crystal; space group; case; method; substitution energy [eV]
TiVRuC; P3̄m1, trigonal; chlorine substituting for carbon (next to 6 Ti), 1 out of 8; GGA-PBEsol; 1.65